DFT results

## a-HfO2 between two TiN(001) contacts (5.2 extra O/nm²), model's 14 Hf atoms bonded to six O in the amorphous HfO2 in a stack
PBEsol on r2SCAN geometries results
remark: atoms' shifts narrowly missed their lab check; one small model of the interface; the stack has a lower, rebuilt form; the shift's zero is unsure by a few tenths of an eV; the frozen core made Hf's shifts 21% too large in test molecules
average initial-state Hf 4f core-level shift relative to the mean line in amorphous HfO2 3 to 5.5 Å from the metal: -0.19 eV
lowest Hf 4f binding energy shift without final-state screening, with zero at the mean line in amorphous HfO2 at a distance of 3 to 5.5 Å from the metal: -0.55 eV
maximum initial-state Hf 4f core-level shift relative to the mean line in amorphous HfO2 3 to 5.5 Å from the metal: 0.23 eV